Crystal & System & Method & Remark & Rough share of the projected density of states at the Fermi level (on Ir) [%] & Rough share of the projected density of states at the Fermi level (on Si) [%] \\
\hline
IrSi (amorphous) & liquid-quenched & r2SCAN on PBEsol geometries & a learned potential made the glass & 87 & 13 \\